Crystal, Symmetry, Theory, Transport spin polarization [%]
K3CuF7, P4/mbm, r2SCAN meta-GGA, -70
Eu2CeSi4, Immm, r2SCAN meta-GGA, 35